Calculated properties

ordered Si₀.₅Ge₀.₂₅Sn₀.₂₅ in Fmm2, orthorhombic, (010) surface plane, 19.4 Å film, hydrogen-capped by DFT-PBEsol -> electron affinity (EA) 4.0 eV